N on the O site in reidite (zirconium silicate) (space group I4_1/a, tetragonal) was studied in hybrid DFT (HSE06), where its transition level above valence band (0/-1) equals 2.48 eV and its transition level below conduction band (0/-1) equals 3.50 eV.

A (0 0 1) slab of La4ZnGa3 (space group I4/mmm, tetragonal) (outermost layer a half-occupied layer of ZnGa, subsurface 2 La) was studied in DFT (r2SCAN), where its work function equals 3.93 eV.

Within DFT (r2SCAN), Cl on the S site neighboring a Zn vacancy in zinc-blende ZnS (space group F-43m, cubic) (remark: the host may rearrange around Cl_S–v_Zn(+1)) is found to have a metastable transition level above valence band (+1/0) of -0.02 eV.

Within r2SCAN+rVV10, a randomly mixed alloy of Mo0.75Pt0.25S2 (space group R3m, rhombohedral) (remark: The cell didn't keep the structure that is given, since its atoms lie 0.32 Å (rms) from their sites, so its values are those of a distorted form) is found to have a mean sizes of spin moments in atomic spheres (Mo) of 0.09 μB.